DFT results

- Fe on Ga's site with added H near the interface of SiO2 on the polar faces of GaN, 3.2 Å from the SiO₂/Ga-face GaN(0001) interface (interface 1), on the GaN side: HSE06 (remark: one site in one model; its depth differs with its charge; not checked against measurements) E_bind of H (isolated-atom reference, positive = stable against loss of the atom), same charge +1 with and without the atom 3.69 eV, E_bind of H (isolated-atom reference, positive = stable against loss of the atom), same charge 0 with and without the atom 2.49 eV, E_bind of H (isolated-atom reference, positive = stable against loss of the atom), same charge -1 with and without the atom 1.62 eV, binding energy relative to an isolated H atom (positive if bound) with the Fermi level at the valence band maximum of GaN 3.58 eV, hydrogen binding energy referenced to the isolated atom (Fermi energy at the center of the GaN bandgap, positive if favorable) 2.49 eV, Eb vs. free H atom (EF = Ec of GaN, > 0 if bound) 1.70 eV
- near-interface C_O plus H in an a-SiO₂/a-InGaZnO₄ stack, 4.0 Å into the a-InGaZnO₄ from interface 1: r2SCAN (remark: one site in one model; includes a wider rearrangement of the stack; an unsure charge correction; its depth differs with its charge; not checked against measurements) E_bind of H (isolated-atom reference, positive = stable against loss of the atom), same charge +4 with and without the atom 0.52 eV
- Ti on Si's site with added H near the HfO₂/SiO₂/Si₀.₇₅Ge₀.₂₅(001) interface, with Si₀.₇₅Ge₀.₂₅ strained to Si, 3.2 Å below interface 1 on the Si₀.₇₅Ge₀.₂₅ side, top SiO₂/Si₀.₇₅Ge₀.₂₅(001) interface: r2SCAN (remark: one site in one model; the passivant doesn't stay bonded at the defect; includes a wider rearrangement of the stack; not checked against measurements) E_bind of H (isolated-atom reference, positive = stable against loss of the atom), same charge 0 with and without the atom 2.13 eV, binding energy relative to an isolated H atom (positive if bound) with the Fermi level at the valence band maximum of Si₀.₇₅Ge₀.₂₅ 2.33 eV
- near-interfacial V_O defect with one H atom added, a-HfO₂ on a-SiO₂, model #2, 0.3 Å into the a-HfO₂ from interface 1: HSE06 (remark: one site in one model; not checked against measurements) E_bind of H (isolated-atom reference, positive = stable against loss of the atom), same charge +1 with and without the atom 3.98 eV, E_bind of H (isolated-atom reference, positive = stable against loss of the atom), same charge 0 with and without the atom 1.70 eV, energy released on binding a free H atom, with the Fermi level at the conduction-band minimum of amorphous HfO₂ 3.43 eV
- phosphorus substituting for silicon with added hydrogen close to the interface of SiO₂ with the (0001) and (000-1) faces of 4H-SiC, in the 4H-SiC, 0.8 Å away from interface 1 with SiO₂, Si face (0001): HISS (remark: one site in one model; its depth differs with its charge; not checked against measurements) E_bind of H (isolated-atom reference, positive = stable against loss of the atom), same charge 0 with and without the atom 2.93 eV, hydrogen binding energy referenced to the isolated atom in the n-type limit (Fermi energy at the CBM of 4H-SiC, positive if favorable) 2.18 eV
- V_O+H near the interface of Al₂O₃ and As-terminated In₀.₅Ga₀.₅As(001), depth 2.8 Å into a-Al₂O₃ above interface 1, the upper In₀.₅Ga₀.₅As(001) face with As termination: HISS (remark: one site in one model; not checked against measurements) E_bind of H (isolated-atom reference, positive = stable against loss of the atom), same charge 0 with and without the atom 1.57 eV, binding energy relative to an isolated H atom (positive if bound) with the Fermi level at the valence band maximum of In₀.₅Ga₀.₅As 3.01 eV, hydrogen binding energy referenced to the isolated atom (Fermi energy at the center of the In₀.₅Ga₀.₅As bandgap, positive if favorable) 2.59 eV, Eb vs. free H atom (EF = Ec of In₀.₅Ga₀.₅As, > 0 if bound) 2.17 eV
- P_Si–H complex near the Si(001)/Si₂N₂O interface, distance from interface 1 into the Si: 3.5 Å: HSE06 (remark: one site in one model; includes a wider rearrangement of the stack; an unsure charge correction; not checked against measurements) E_bind of H (isolated-atom reference, positive = stable against loss of the atom), same charge +1 with and without the atom 2.92 eV, dissociation energy to release a free H atom with the Fermi level at the VBM of Si (positive if bound) 3.63 eV, binding energy relative to an isolated H atom with the Fermi level at Si midgap (positive = bound) 3.07 eV, E_bind (isolated H atom reference, EF = E_CBM(Si), > 0 if bound) 2.92 eV
- Al_Si–H complex near the Si(001)/SiO₂ interface, distance from interface 1 into the Si: 3.6 Å: r2SCAN (remark: one site in one model; not checked against measurements) dissociation energy to release a free H atom with the Fermi level at the VBM of Si (positive if bound) 2.46 eV, binding energy relative to an isolated H atom with the Fermi level at Si midgap (positive = bound) 2.08 eV, E_bind (isolated H atom reference, EF = E_CBM(Si), > 0 if bound) 1.70 eV
- an O vacancy with added H near the interface of amorphous SiO2 on monolayer MoS2, 1.8 Å into the amorphous SiO2 from interface 1: r²SCAN+rVV10 (remark: one site in one model; includes a wider rearrangement of the stack; the passivant doesn't stay bonded at the defect; not checked against measurements) E_bind of H (isolated-atom reference, positive = stable against loss of the atom), same charge +2 with and without the atom 0.79 eV
- an N vacancy with added H near the interface of Si3N4 on the polar faces of GaN, 5.1 Å into the amorphous Si3N4 from interface 1, the Ga face, (0001), of GaN against Si3N4: HSE06 (remark: one site in one model; includes a wider rearrangement of the stack; the passivant doesn't stay bonded at the defect; its rebonding leaves an atom further out short of a bond; its depth differs with its charge; not checked against measurements) E_bind of H (isolated-atom reference, positive = stable against loss of the atom), same charge +1 with and without the atom 3.30 eV, E_bind of H (isolated-atom reference, positive = stable against loss of the atom), same charge 0 with and without the atom 2.81 eV, hydrogen binding energy referenced to the isolated atom (Fermi energy at the center of the GaN bandgap, positive if favorable) 3.76 eV, Eb vs. free H atom (EF = Ec of GaN, > 0 if bound) 2.70 eV
- an O dangling bond (backed by two Al) with added H near the interface of amorphous Al2O3 on monolayer WSe2, 1.3 Å into the amorphous Al2O3 from interface 1: HISS (remark: one site in one model; a lower structure may be missing; not checked against measurements) energy to remove the bound H as a free atom, with EF at the VBM of monolayer WSe₂ 4.21 eV, passivation energy relative to a free H atom (positive for binding), mid-gap Fermi level of monolayer WSe₂ 3.30 eV, energy released on binding a free H atom, Fermi level at the conduction band minimum of monolayer WSe₂ 2.39 eV
- near-interfacial O-DB (backed by 2 Hf, H added) in the amorphous HfO₂/1L-MoS₂ stack, 1.2 Å into the a-HfO₂ from interface 2: r²SCAN+rVV10 (remark: one site in one model; a lower structure may be missing; not checked against measurements) E_bind of H (isolated-atom reference, positive = stable against loss of the atom), same charge 0 with and without the atom 4.88 eV, energy to remove the bound H as a free atom, with EF at the VBM of monolayer MoS₂ 4.88 eV, passivation energy relative to a free H atom (positive for binding), mid-gap Fermi level of monolayer MoS₂ 4.04 eV, energy released on binding a free H atom, Fermi level at the conduction band minimum of monolayer MoS₂ 3.17 eV
- N dangling-bond site backed by two Si with H added, close to the Si₃N₄/polar-Al₀.₂₅Ga₀.₇₅N interfaces, 2.6 Å deep in a-Si₃N₄ on N-face Al₀.₂₅Ga₀.₇₅N (0001̄), interface 2: HISS (remark: one site in one model; a lower structure may be missing; not checked against measurements) hydrogen binding energy referenced to the isolated atom (Fermi energy at the center of the Al₀.₂₅Ga₀.₇₅N bandgap, positive if favorable) 4.10 eV, Eb vs. free H atom (EF = Ec of Al₀.₂₅Ga₀.₇₅N, > 0 if bound) 2.31 eV
- near-interface C_O plus H in an a-Al₂O₃/a-In₃GaZn₂O₈ stack, 0.3 Å into the a-Al₂O₃ from interface 1: HSE06 (remark: one site in one model; not checked against measurements) E_bind of H (isolated-atom reference, positive = stable against loss of the atom), same charge -1 with and without the atom 3.87 eV
- a regular Si-Si bond with added H near the interface of SiO2 on Si0.5Ge0.5(001) strained to Si, 1.6 Å into the Si0.5Ge0.5 from interface 1: r2SCAN (remark: one site in one model; its depth differs with its charge; not checked against measurements) E_bind of H (isolated-atom reference, positive = stable against loss of the atom), same charge 0 with and without the atom 1.10 eV, hydrogen binding energy referenced to the isolated atom (Fermi energy at the center of the Si₀.₅Ge₀.₅ bandgap, positive if favorable) 1.21 eV, Eb vs. free H atom (EF = Ec of Si₀.₅Ge₀.₅, > 0 if bound) 1.42 eV
- N on Si's site with added H near the interface of pseudomorphic Si0.75Ge0.25 on Si(001), distance from interface 1 into the Si: 7.2 Å: HSE06 (remark: one site in one model; not checked against measurements) E_bind of H (isolated-atom reference, positive = stable against loss of the atom), same charge 0 with and without the atom 2.91 eV, binding energy relative to an isolated H atom (positive if bound) with the Fermi level at the valence band maximum of Si₀.₇₅Ge₀.₂₅ 2.72 eV, hydrogen binding energy referenced to the isolated atom (Fermi energy at the center of the Si₀.₇₅Ge₀.₂₅ bandgap, positive if favorable) 2.91 eV, Eb vs. free H atom (EF = Ec of Si₀.₇₅Ge₀.₂₅, > 0 if bound) 2.63 eV
- near-interface C_O plus H in an a-HfO₂/a-InGaZnO₄ stack, 1.0 Å into the a-InGaZnO₄ from interface 2: HSE06 (remark: one site in one model; includes a wider rearrangement of the stack; the passivant doesn't stay bonded at the defect; an unsure charge correction; not checked against measurements) E_bind of H (isolated-atom reference, positive = stable against loss of the atom), same charge +6 with and without the atom 0.98 eV, E_bind of H (isolated-atom reference, positive = stable against loss of the atom), same charge +5 with and without the atom 3.77 eV, binding energy of H relative to a free H atom (positive if bound), Fermi level at the VBM of amorphous InGaZnO₄ 4.95 eV, detachment energy of hydrogen as a free atom when the Fermi level lies at midgap of amorphous InGaZnO₄ 3.64 eV, energy released on binding a free H atom, with the Fermi level at the conduction-band minimum of amorphous InGaZnO₄ 2.94 eV
- near-interface N_O plus H in an a-Al₂O₃/a-InGaZnO₄ stack, 2.7 Å into the a-Al₂O₃ from interface 1: r2SCAN (remark: one site in one model; includes a wider rearrangement of the stack; not checked against measurements) E_bind of H (isolated-atom reference, positive = stable against loss of the atom), same charge +1 with and without the atom 3.75 eV, E_bind of H (isolated-atom reference, positive = stable against loss of the atom), same charge 0 with and without the atom 4.26 eV, energy released on binding a free H atom, with the Fermi level at the conduction-band minimum of amorphous InGaZnO₄ 3.30 eV